Simulation summary

crystal	method	result
R-3m Ba3As2O8(0001) on Fm-3m ZrO2(111)	r²SCAN+rVV10 with HSE06 band edges	VBO (Ba3As2O8 − ZrO2) 2.15 eV; CBO (Ba3As2O8 − ZrO2) 3.42 eV
tetragonal MgSiAs2(101)/cubic GaAs(110) heterojunction	r²SCAN+rVV10 with HSE06 band edges	VBO (MgSiAs2 − GaAs) -0.0395 eV; CBO (MgSiAs2 − GaAs) 0.411 eV